Computed values

According to optB88-vdW//rev-vdW-DF2, the surface step IrCl* + H* → Ir* + HCl* on the Ir(111) surface (remark: this method puts whole depositions too far uphill) has a ΔE of reaction with adsorbates at infinite separation of 2.02 eV. According to transition-state theory on r²SCAN+rVV10, the reaction OctPO3H2 → C8H18O3P* + H* (by O-H scission, opening one of the surface's Si-O bonds; OctPO3H2 = octylphosphonic acid) on SiOCH, modeled as methylated amorphous SiO2 with 2.8 Si-CH3 and 1.4 OH per nm² (2.90 nm² slab cell, gas phase at 10 Pa) (remark: this method missed its lab check on sticking probabilities; one patch of a glass that a learned potential made; the slab may have a lower form; with estimated vibrations) has a base-10 logarithm of the Arrhenius A factor for reaction from the adsorbed precursor state in s⁻¹ at 250 °C of 11.6 and a log k (base 10, k in s⁻¹) for the surface reaction from the adsorbed state at 250 °C of -2.4.